Calculated properties

1. NaMgLaMoO6 (F-43m, cubic): PBE volume 12.2 Å³ per atom
2. MgHfHg6 (P-6m2, hexagonal), under uniaxial strain of -2.25% in the [0001] direction: PW91 density of states within about 0.2 eV of the Fermi level 0.417 states/eV per atom, energy relative to the unstrained cell 2.345 meV/atom, uniaxial stress, positive in tension -1.871 GPa
3. Cu3Al2 (C2/m, monoclinic): PBE computed band gap 0.00 eV; vs lab value: Cu3Al2 (δ): band gap 0 eV (metallic, no gap)
4. Sr2PbO4 (I4/mmm), at 4 GPa: PBE bulk modulus 112 GPa
5. fluorite-type cobalt disilicide (Fm-3m, cubic), biaxial ε∥ = -2.25%, (110) plane: revPBE density of states within about 0.2 eV of the Fermi level 0.352 states/eV per atom, mean Fermi velocity 7.187 10⁵ m/s, energy relative to the unstrained cell 13.70 meV/atom, mean in-plane stress, positive in tension -7.704 GPa
6. RhO2 (rhodium dioxide), sheet, biaxial strain ε∥ = -2%: PBE computed band gap 0.00 eV
7. Sn3PbS2Se2, sheet: r²SCAN computed smallest direct gap 1.429 eV
8. zinc-blende AlP (F-43m), +3.6% uniaxial strain along [110]: PBE (remark: without LO-TO splitting) highest zone-center phonon 427 cm⁻¹; vs lab value: unstrained AlP (zincblende, F-43m): zone-centre TO phonon 54.5 meV